With PBEsol+DMFT at 600 K with a fixed double counting, we obtain for triclinic iron aluminum silicide (Fe3Al2Si3) (P-1, triclinic) a magnetic-ion character at the poorer band edge in DMFT, set to 0 if gapless or if a wide band determines the gap of 0.00 %.
Calculations on the (010) face of triclinic magnesium molybdenum sulfide (MgMo3S4) (P-1, triclinic) with r2SCAN yield a valence band maximum below the vacuum level of 4.9 eV.
With r2SCAN with independent particles and HSE06's gap, where absorption reaches 1 per μm, we obtain for monoclinic cesium mercury iodide (Cs2Hg3I8) (Cm, monoclinic) (gap: HSE06, wavelength: 589, thickness: 500) a threshold energy hν for an absorption coefficient of 1 per micron of 2.75 eV.
Calculations on trigonal Sr3ZnAs2O9 (P-3m1, trigonal) with r2SCAN yield a net magnetization of 0.0 μ_B/atom.
Calculations on Al2GeTe (I-42d) with a learned potential, quasi-harmonic to first order, on a structure that the potential relaxed and DFT didn't yield a linear thermal expansion coefficient α_c at 300 K calculated with a machine learning interatomic potential of 4.4 ×10⁻⁶ K⁻¹.
With r2SCAN, we obtain for monoclinic lead niobium fluoride (PbNbF6) (C2/m, monoclinic) a formation energy from the elements of -3.0 eV/atom.
With HSE06, we obtain for NiNb2O6 (P42/mnm) a calculated band gap of 3.6 eV. In experiments on NiNb2O6 (columbite-type orthorhombic, Pbcn), the band gap is 2.2 eV.
Calculations on tetragonal MgGa2GeN4 (I-42m, tetragonal) with HSE06, with r2SCAN's spin-orbit correction yield a calculated bandgap of the PV cell absorber of 3.47 eV.
Calculations on Fe2P2O7 (P-1) with derived from the RPA on the spins' coupling (on r2SCAN+U's orbitals) (remark: too small to rank the orders) yield a RPA stabilization energy of the lowest antiferro- or ferrimagnetic order over FM of 1.4 meV per magnetic atom.
With r2SCAN+rVV10, we obtain for orthorhombic ScAsTe (210) (Pnma, orthorhombic) a surface formation energy of 0.9 J/m^2.
Calculations on triclinic magnesium chloride (MgCl6) (P-1, triclinic) with DD-RSH-CAM yield a calculated difference between the lowest direct and fundamental band gaps (E_dir − E_g) in DD-RSH-CAM of 0.17 eV.
With r2SCAN, we obtain for hexagonal magnesium zinc nitride (Mg8ZnN6) (P63/mcm, hexagonal) a shear modulus G of 79 GPa and a Young's modulus E of 194 GPa.
Calculations on the (110) face of cubic potassium thallium scandium fluoride (KTl2ScF6) (Fm-3m, cubic) with r2SCAN (remark: perhaps lowered by a distortion) yield a surface formation energy of 0.2 J/m^2.
Calculations on triclinic NaBaP3O9·3H2O (P-1, triclinic) with r2SCAN0 yield a calculated band gap of 8.4 eV.
With r2SCAN, we obtain for the (111) surface of Lu2MnSe4 (Fd-3m) a surface formation energy of 0.7 J/m^2.
With r2SCAN, we obtain for tetragonal iron boride (Fe3B2) (P4/mbm, tetragonal) a net magnetization of 1.4 μ_B/atom.
Calculations on orthorhombic V3CAs (Cmcm, orthorhombic) with r2SCAN yield a shear modulus G of 87 GPa and a Young's modulus E of 229 GPa.
With r2SCAN+rVV10, we obtain for the (10-17) face of rhombohedral thallium bismuth selenide (TlBiSe2) (R-3m, rhombohedral) a surface formation energy of 0.4 J/m^2.
With r2SCAN, we obtain for tetragonal intermetallic BaYTl2 (P4/mmm, tetragonal) a ρ_calc of 8.14 g cm⁻³, a formation energy ΔE_cp relative to the most competing phases of 18 meV atom⁻¹ and a total density of states (TDOS) at E_F of 0.63 per eV per atom.
Calculations on orthorhombic lithium manganese hydride (Li2MnH4) (Cmmm, orthorhombic) with r2SCANh yield a formation energy from the elements of -0.3 eV/atom.
Calculations on pavonite (AgBi3S5) with HSE06 yield a formation energy from the elements of -0.3 eV/atom. Experiment gives it a formation enthalpy of -323.4 kJ/mol (298 K, EMF).
With r2SCAN, we obtain for PbSb2O6-type SrSb2O6 a shear modulus G of 50 GPa and a Young's modulus E of 130 GPa.
Calculations on tetragonal intermetallic MnFeGa2 (103) (P4/mmm, tetragonal) with r2SCAN yield a workfunction of 4.4 eV.
Calculations on orthorhombic intermetallic ScCoAl (Cmcm, orthorhombic) with r2SCAN yield a formation energy from the elements of -0.5 eV/atom.